{"formula": "Mg in place of one Nb atom 1.2 Å below the Si-terminated NbSi2(10-12) surface", "xc": "r2SCAN+rVV10 on rescaled rev-vdW-DF2 geometries", "remark": "the same calculation in rev-vdW-DF2 missed its lab check on pure metals", "substitution energy (Mg taken from solid Mg, Nb returned to solid Nb) [eV]": 1.23, "segregation energy (from the like site 4.1 Å deep, negative if this site is favored) [eV]": -1.88}
{"formula": "substitutional Al impurity at a lattice site 3.0 Å beneath the (10-10) surface of Ru", "xc": "BEEF-vdW on rescaled rev-vdW-DF2 geometries", "remark": "the same calculation in rev-vdW-DF2 missed its lab check on pure metals", "substitution energy (Al taken from solid Al, Ru returned to solid Ru) [eV]": -0.68, "segregation energy (from the like site 4.6 Å deep, negative if this site is favored) [eV]": 0.01}
{"formula": "Si in place of one Rh atom in the top plane of the stepped Rh(211) surface", "xc": "rev-vdW-DF2", "remark": "this method missed its lab check on pure metals", "substitution energy (Si taken from solid Si, Rh returned to solid Rh) [eV]": -2.26, "segregation energy (from the like site 4.5 Å deep, negative if this site is favored) [eV]": -1.16}
{"formula": "Al in place of one Si atom in the top plane of the Si-terminated C49-TiSi2(021) surface", "case": "axes a < c < b", "xc": "rev-vdW-DF2", "remark": "this method missed its lab check on pure metals; the real surface would probably be partly covered by its own adatoms; metastable, as the impurity lies lower away from the site", "substitution energy (Al taken from solid Al, Si returned to solid Si) [eV]": 0.26, "segregation energy (from the like site 5.4 Å deep, negative if this site is favored) [eV]": -0.09}
{"formula": "Zn in place of one Si atom in the top plane of the Ru/Si-terminated CsCl-type RuSi(110) surface", "xc": "RPBE on rescaled rev-vdW-DF2 geometries", "remark": "the same calculation in rev-vdW-DF2 missed its lab check on pure metals", "substitution energy (Zn taken from solid Zn, Si returned to solid Si) [eV]": 0.47, "segregation energy (from the like site 4.2 Å deep, negative if this site is favored) [eV]": -0.33}
{"formula": "substitutional B atom in the top layer of Ir(100)", "case": "B relaxes off the site", "xc": "BEEF-vdW on rescaled rev-vdW-DF2 geometries", "remark": "the same calculation in rev-vdW-DF2 missed its lab check on pure metals; the real surface reconstructs, unlike this one", "substitution energy (B taken from gaseous BH3 minus 3/2 H2, Ir returned to solid Ir) [eV]": -1.13, "segregation energy (from the like site 3.8 Å deep, negative if this site is favored) [eV]": -1.85}
{"formula": "N in place of one Si atom 4.4 Å below the Si-terminated tetragonal WSi2(112) surface", "case": "N relaxes off the site", "xc": "RPBE on rescaled rev-vdW-DF2 geometries", "remark": "the same calculation in rev-vdW-DF2 missed its lab check on pure metals", "substitution energy (N taken from gaseous NH3 minus 3/2 H2, Si returned to solid Si) [eV]": 4.40}
{"formula": "substitutional Mg impurity at a lattice site 4.6 Å beneath the (100) surface of Mo", "xc": "RPBE on rescaled rev-vdW-DF2 geometries", "remark": "the same calculation in rev-vdW-DF2 missed its lab check on pure metals; run without spin, though it may be magnetic", "substitution energy (Mg taken from solid Mg, Mo returned to solid Mo) [eV]": 1.25}
{"formula": "substitutional S at the Ir site 3.5 Å below the Si-terminated IrSi(011) surface", "case": "axes b < a < c", "xc": "BEEF-vdW on rescaled rev-vdW-DF2 geometries", "remark": "the same calculation in rev-vdW-DF2 missed its lab check on pure metals; a whole plane shifted sideways, so it may depend on the slab's size", "substitution energy (S taken from gaseous H2S minus H2, Ir returned to solid Ir) [eV]": 2.27}
{"formula": "substitutional Si impurity at a lattice site 4.1 Å beneath the (111) surface of Cu", "xc": "r2SCAN+rVV10 on rescaled rev-vdW-DF2 geometries", "remark": "the same calculation in rev-vdW-DF2 missed its lab check on pure metals", "substitution energy (Si taken from solid Si, Cu returned to solid Cu) [eV]": -0.32}
{"formula": "Ti_Ni in NiSi(010) (Ni/Si-terminated, site depth 3.3 Å)", "case": "axes b < a < c", "xc": "r2SCAN+rVV10 on rescaled rev-vdW-DF2 geometries", "remark": "the same calculation in rev-vdW-DF2 missed its lab check on pure metals", "substitution energy (Ti taken from solid Ti, Ni returned to ferromagnetic solid Ni) [eV]": 1.37, "segregation energy (from the like site 5.0 Å deep, negative if this site is favored) [eV]": -0.14}
{"formula": "substitutional Nb at the Si site 0.6 Å below the Co/Si-terminated CoSi(100) surface", "xc": "rev-vdW-DF2", "remark": "this method missed its lab check on pure metals; the clean slab may be magnetic", "substitution energy (Nb taken from solid Nb, Si returned to solid Si) [eV]": 0.84}
{"formula": "substitutional Ta at the Ru site 4.3 Å below the Al-terminated RuAl(100) surface", "xc": "rev-vdW-DF2", "remark": "this method missed its lab check on pure metals", "substitution energy (Ta taken from solid Ta, Ru returned to solid Ru) [eV]": 0.46}
{"formula": "substitutional S impurity at a lattice site 2.2 Å beneath the (110) surface of W", "xc": "rev-vdW-DF2", "remark": "this method missed its lab check on pure metals", "substitution energy (S taken from gaseous H2S minus H2, W returned to solid W) [eV]": 2.19, "segregation energy (from the like site 4.4 Å deep, negative if this site is favored) [eV]": 0.10}
{"formula": "substitutional Pt at the Ta site 4.2 Å below the Si-terminated TaSi2(10-12) surface", "xc": "rev-vdW-DF2", "remark": "this method missed its lab check on pure metals", "substitution energy (Pt taken from solid Pt, Ta returned to solid Ta) [eV]": 1.63}
{"formula": "single S-for-Si substitution 0.6 Å beneath the terminating Ni layer of δ-Ni2Si(100)", "case": "axes b < a < c, S relaxes off the site", "xc": "r2SCAN+rVV10 on rescaled rev-vdW-DF2 geometries", "remark": "the same calculation in rev-vdW-DF2 missed its lab check on pure metals; the clean slab may be magnetic", "substitution energy (S taken from gaseous H2S minus H2, Si returned to solid Si) [eV]": -0.72}
{"formula": "substitutional Al on the Si site 4.5 Å below the Mo/Si-terminated (110) surface of tetragonal MoSi2", "xc": "BEEF-vdW on rescaled rev-vdW-DF2 geometries", "remark": "the same calculation in rev-vdW-DF2 missed its lab check on pure metals", "substitution energy (Al taken from solid Al, Si returned to solid Si) [eV]": 0.17}
{"formula": "substitutional Ta at the Ni site 2.1 Å below the Al/Ni-terminated NiAl(110) surface", "xc": "r2SCAN+rVV10 on rescaled rev-vdW-DF2 geometries", "remark": "the same calculation in rev-vdW-DF2 missed its lab check on pure metals", "substitution energy (Ta taken from solid Ta, Ni returned to ferromagnetic solid Ni) [eV]": 2.57, "segregation energy (from the like site 4.2 Å deep, negative if this site is favored) [eV]": -0.25}
{"formula": "F in place of one Al atom 4.4 Å below the Al/Ir-terminated IrAl(110) surface", "xc": "RPBE on rescaled rev-vdW-DF2 geometries", "remark": "the same calculation in rev-vdW-DF2 missed its lab check on pure metals", "substitution energy (F taken from gaseous HF minus ½ H2, Al returned to solid Al) [eV]": 6.09}
{"formula": "substitutional B at the Co site 3.8 Å below the Si-terminated CoSi2(111) surface", "xc": "rev-vdW-DF2", "remark": "this method missed its lab check on pure metals; the thin clean slab is slightly more stable with its upper planes slid", "substitution energy (B taken from gaseous BH3 minus 3/2 H2, Co returned to ferromagnetic solid Co) [eV]": 0.60}
{"formula": "Ge in place of one Co atom 4.1 Å below the Al/Co-terminated CoAl(110) surface", "xc": "r2SCAN+rVV10 on rescaled rev-vdW-DF2 geometries", "remark": "the same calculation in rev-vdW-DF2 missed its lab check on pure metals; the slab may have a lower magnetic state", "substitution energy (Ge taken from solid Ge, Co returned to ferromagnetic solid Co) [eV]": 2.83}
{"formula": "Hf in place of one Si atom in the top plane of the Si-terminated MnP-type RhSi(011) surface", "case": "axes b < a < c", "xc": "BEEF-vdW on rescaled rev-vdW-DF2 geometries", "remark": "the same calculation in rev-vdW-DF2 missed its lab check on pure metals", "substitution energy (Hf taken from solid Hf, Si returned to solid Si) [eV]": 0.47}
{"formula": "Si-terminated NiSi2(111) slab with one In atom substituted for Si in its uppermost atomic plane", "xc": "BEEF-vdW on rescaled rev-vdW-DF2 geometries", "remark": "the same calculation in rev-vdW-DF2 missed its lab check on pure metals", "substitution energy (In taken from gaseous InH3 minus 3/2 H2, Si returned to solid Si) [eV]": -2.21, "segregation energy (from the like site 4.6 Å deep, negative if this site is favored) [eV]": -1.16}
{"formula": "Ge in place of one Al atom 5.3 Å below the Al-terminated Al3Ta(110) surface", "xc": "BEEF-vdW on rescaled rev-vdW-DF2 geometries", "remark": "the same calculation in rev-vdW-DF2 missed its lab check on pure metals", "substitution energy (Ge taken from solid Ge, Al returned to solid Al) [eV]": 0.63}
{"formula": "Ga_Al in Al3Sc(111) (Al/Sc-terminated, site depth 4.9 Å)", "xc": "r2SCAN+rVV10 on rescaled rev-vdW-DF2 geometries", "remark": "the same calculation in rev-vdW-DF2 missed its lab check on pure metals", "substitution energy (Ga taken from gaseous GaH3 minus 3/2 H2, Al returned to solid Al) [eV]": -1.67}
{"formula": "substitutional Ag impurity at a lattice site 4.5 Å beneath the (111) surface of Pd", "xc": "BEEF-vdW on rescaled rev-vdW-DF2 geometries", "remark": "the same calculation in rev-vdW-DF2 missed its lab check on pure metals", "substitution energy (Ag taken from solid Ag, Pd returned to solid Pd) [eV]": -0.07}
{"formula": "Ta in place of one Ti atom 4.0 Å below the Al-terminated Al3Ti(110) surface", "xc": "rev-vdW-DF2", "remark": "this method missed its lab check on pure metals", "substitution energy (Ta taken from solid Ta, Ti returned to solid Ti) [eV]": 0.27}
{"formula": "substitutional Si atom in the top layer of Ti(0001)", "xc": "rev-vdW-DF2", "remark": "this method missed its lab check on pure metals; magnetic, but relaxed without spin", "substitution energy (Si taken from solid Si, Ti returned to solid Ti) [eV]": -2.07, "segregation energy (from the like site 4.5 Å deep, negative if this site is favored) [eV]": -0.32}
{"formula": "substitutional Ga at the Mo site 1.5 Å below the Si-terminated Mo3Si(110) surface", "case": "Ga relaxes off the site", "xc": "RPBE on rescaled rev-vdW-DF2 geometries", "remark": "the same calculation in rev-vdW-DF2 missed its lab check on pure metals", "substitution energy (Ga taken from gaseous GaH3 minus 3/2 H2, Mo returned to solid Mo) [eV]": -0.49, "segregation energy (from the like site 4.1 Å deep, negative if this site is favored) [eV]": -0.81}
{"formula": "substitutional Ti at a top-layer Al site of the Al-terminated γ-TiAl(110) surface", "case": "indices of the four-atom cell", "xc": "rev-vdW-DF2", "remark": "this method missed its lab check on pure metals", "substitution energy (Ti taken from solid Ti, Al returned to solid Al) [eV]": 1.02, "segregation energy (from the like site 5.5 Å deep, negative if this site is favored) [eV]": 0.10}
{"formula": "Cu on Ta's site in amorphous TaC", "case": "mean over sites", "xc": "PBEsol on r2SCAN geometries", "remark": "not checked against measurements; a learned potential made the glass", "substitution energy (against bulk Cu and bulk Ta) [eV]": 2.84}
{"formula": "ferromagnetic Ni(111) slab with one Si-for-Ni substitution 4.0 Å below the surface", "xc": "BEEF-vdW on rescaled rev-vdW-DF2 geometries", "remark": "the same calculation in rev-vdW-DF2 missed its lab check on pure metals", "substitution energy (Si taken from solid Si, Ni returned to ferromagnetic solid Ni) [eV]": -1.47}